| formula | space group | case | theory | cleaving energy [J/m^2] |
|---|---|---|---|---|
| BaRh2F12 | P-1 | sheet, 2 layers | r²SCAN+D3(BJ) | 0.23 |